Computed values

hybrid DFT (HSE06) run on H-decorated O vacancy near the interface of amorphous SiO2 on amorphous InGaZnO4, 5.6 angstroms inside the SiO2 (amorphous) from interface 1 (remark: one site in one model; the passivant doesn't stay bonded at the defect; an unsure charge correction; its depth differs with its charge; not checked against measurements) finished: H binding energy with E_F at the valence band edge of a-InGaZnO4 (free-atom reference, positive = bound) = 5.39 eV, hydrogen binding energy (positive when bound, relative to the free atom) for a midgap Fermi level in amorphous InGaZnO4 = 4.08 eV